formula & space group & functional & average distance d$_{avg}$ from S to the 4 nearest atoms [angstrom] & average distance d$_{avg}$ from Te to the 4 nearest atoms [angstrom] \\
\hline
HgZn$_{3}$TeS$_{3}$ & Cm & hybrid DFT (HSE06) & 2.440 & 2.614 \\